Task: estimate the r2SCAN+U result for Cr(BF4)F (space group #15).
Answer: shear modulus 6.6 GPa, Young's modulus 16.8 GPa, Poisson ratio 0.28, density 2.73 g/cm³, hydrostatic bulk modulus 10.0 GPa and universal anisotropy index 11

Q: What does r2SCAN meta-GGA give for intermetallic Ir4PtGa5 (space group #123)?
A: The shear modulus is 60.2 GPa, the Young's modulus is 166 GPa, the Poisson ratio is 0.38, the density is 15.5 g/cm³, the hydrostatic bulk modulus is 230 GPa and the universal anisotropy index is 1.3.